Calculated properties

Within rev-vdW-DF2, Li$_3$Pd$_2$ (R$\bar{3}$m) is found to have an energy relative to the most stable decomposition products of 12 meV/atom and a total DOS at the Fermi energy of 0.22 per eV per atom.
KNa$_8$O$_3$S$_9$V$_3$ (Cc) was studied in DFT-PBEsol, where its energy relative to the most stable decomposition products equals 8 meV/atom.